Simulation summary

| Formula | Space group | Functional | Heat of formation [eV/atom] |
|---|---|---|---|
| tetragonal MgCs3H5 | I4/mcm, no. 140 | PBE | -0.22 |
| orthorhombic Cu3LiK2S4 | C222, no. 21 | r2SCAN | -0.85 |